Computed values

crystal & space group & system & method & remark & result \\
\hline
ordered ZrS$_{0.5}$Se$_{0.5}$Te & P3m1 & [11-20] axis strained uniaxially by -0.5% & HSE06+D3(BJ) & - & volume per atom 25.2 Å^3/atom \\
Ba$_5$AsP$_7$ & Cm & - & r²SCAN & - & lowest Γ-point phonon frequency excluding acoustic modes (imaginary reported as negative) 28.36 cm^-1 \\
SnB$_2$O$_3$Cl$_2$ & P31m & - & r²SCAN & doubtful: it includes the strain energy of another functional's geometry & formation energy from the elements -1.66 eV/atom \\
YLuVAsO$_8$ & I-4m2 & - & LDA+U & - & volume per atom 12.5 Å^3/atom \\
B$_3$As$_2$Sb & Imm2 & [010] axis strained uniaxially by -1.5% & MACE-MPA-0 (machine-learned potential) & - & total energy per atom referenced to zero strain 1.892 meV/atom; tension-positive uniaxial stress -2.650 GPa \\
CaNiPN & P4/nmm & - & HSE & - & volume per atom 13.4 Å^3/atom \\
CdNS3 & R-3 & - & HSE06+D3(BJ) & - & formation energy from the elements 0.08 eV/atom \\
SrScInSnO6 & R3 & - & r2SCAN+D3(BJ)-ATM & - & volume per atom 13.2 Å^3/atom \\
Ba$_2$CuAgGe$_6$ & Amm2 & - & PET-MAD-S 1.6 (machine-learned potential) & - & v$_t$ (polycrystal) 2.047 km/s; θ$_D$^el 242.6 K \\
LaPdSn & P-62m & +4.5% uniaxial strain along [11-20], other dimensions held & GGA-PBEsol & - & lowest Γ-point phonon frequency excluding acoustic modes (imaginary reported as negative) 67.84 cm^-1 \\
CaIr2Al3 & P4/mmm & - & rev-vdW-DF2 & - & K$_0$ 117 GPa \\
ordered CdBeS$_{0.5}$Se$_{1.5}$ & P3m1 & - & LAK & - & average electron effective mass 0.23 mₑ \\
Li$_2$SnF$_6$ & P-31m & - & M05-2X & - & theoretical energy band gap 12.14 eV \\
TiZrBi & I4/mmm & - & PET-OMAD-S (machine-learned potential) & - & G$_{Hill}$ 35.21 GPa; Young's modulus E in the Hill approximation 93.52 GPa; elastic stiffness constant C$_{11}$ 114.9 GPa; elastic stiffness constant C$_{12}$ 69.26 GPa; elastic stiffness constant C$_{13}$ 70.40 GPa; elastic stiffness constant C$_{33}$ 184.8 GPa \\
AlSn$_3$Cu$_2$ & Fmm2 & [010] axis strained uniaxially by -2.4% & GGA-PBEsol & - & density of states N(E) averaged over approximately E$_F$ ± 0.2 eV 0.357 states/eV per atom; total energy per atom referenced to zero strain 3.276 meV/atom; tension-positive uniaxial stress -2.296 GPa \\
Al$_2$SnTe & I-42d & - & AFQMC & - & cohesion energy 3.418 eV/atom \\
K$_2$ThPbSeS$_3$ & Pm & - & LAK & - & average electron effective mass 0.91 mₑ \\
LaTiNi$_2$Zn & I-4m2 & - & HSE & - & formation energy from the elements -0.24 eV/atom \\
Cs2NiF5 & P4/mmm & -3.6% uniaxial strain along [001] & PBEsol+SOC & - & maximum spin magnetic moment on a single atom 0.552 μ_B; maximum absolute site-resolved orbital moment m$_{orb}$ 0.010 μ_B \\
Nb2C & P-31m & on the lattice of W2C & r²SCAN & - & density of states N(E) averaged over approximately E$_F$ ± 0.2 eV 0.413 states/eV per atom \\
Hf2TiFe6Sn3 & Immm & - & GGA-PBEsol & - & volume per atom 14.0 Å^3/atom \\
CsLiZnS$_2$ & I-4m2 & - & GGA-PBEsol & - & volume per atom 22.1 Å^3/atom \\
ordered MgSe$_{0.25}$Te$_{0.75}$ & R3m & - & GGA-PBEsol & - & lowest Γ-point phonon frequency excluding acoustic modes (imaginary reported as negative) 29.05 cm^-1; mean clamped-ion dielectric constant 5.464; static refractive index n(0) averaged over directions 2.337; birefringence Δn (n$_e$ − n$_o$) 0.001 \\
Cu2GeS3 & Imm2 & - & GGA-PBEsol & - & density of states N(E) averaged over approximately E$_F$ ± 0.2 eV 0.097 states/eV per atom; relative energy E$_{rel}$ (reference: Cmc21 structure) -7.290 meV/atom \\
Ti$_4$CoAg & P4/mmm & - & rMS-RPBEl & - & volume per atom 15.9 Å^3/atom \\
CdZn$_2$S$_3$ & P3m1 & under biaxial strain of +0.8% in the (11-20) plane & Stillinger-Weber (force field) & - & volume per atom 21.6 Å^3/atom \\
Ga$_5$N$_2$PAs$_2$ & R3m & - & PET-OMAD-S (machine-learned potential) & - & lowest Γ-point phonon frequency excluding acoustic modes (imaginary reported as negative) 44.31 cm^-1 \\
ZnAl$_2$O$_4$ spinel & Fd-3m & [110] axis strained uniaxially by -1.5% & PET-OMAD-S (machine-learned potential) & - & total energy per atom referenced to zero strain 1.913 meV/atom; tension-positive uniaxial stress -4.240 GPa \\
RuAl4 & P-6m2 & - & HSEsol & - & density of states N(E) averaged over approximately E$_F$ ± 0.2 eV 0.338 states/eV per atom \\
TiW2Sb & P42/mmc & - & GGA-PBEsol & - & formation energy from the elements 0.00 eV/atom \\
AuBa$_2$N & R$\bar{3}$m & - & PET-OMat-S (machine-learned potential) & - & K$_0$ 34 GPa \\
YHBr$_2$ & P6$_3$/mmc & - & PET-MAD-S 1.6+D3(BJ) (machine-learned potential) & - & K$_0$ 29 GPa \\